compound & case & method & density [g/cm³] & effective polar phonon frequency [cm-1] \\
\hline
polar Pca2₁ ZrO$_2$ containing Ca on 3.12% of cation sites together with compensating O-site vacancies on 1.56% of O sites & (001) epitaxial film, +2% biaxial strain, alloy modeled by one Zr$_{31}$CaO$_{63}$ SQS & r2SCAN+rVV10 & 5.742 & 281 \\